Computed values

compound  symmetry  system  method  median mean free path of heat-carrying phonons [nm]  median v_g (heat carriers) [km s⁻¹]  median phonon lifetime (heat-carrying modes) [ps]
BaAl2Se4  Cccm  at 300 K  r2SCAN+rVV10  20  1.8  12